First-principles data

According to B3LYP-D4/C-PCM with no outer waters, aqueous [Mo(C2O4)(H2O)4]⁺ (octahedral, quartet, ligand bound by 2 carboxyl O; ligand, in any protonation state: oxalate) has a Mo–O(carboxyl) bond length of 2.067 Å, a r<sub>min</sub>(Mo–O<sub>water</sub>) of 2.154 Å and a longest Mo–O(H2O) bond of 2.181 Å.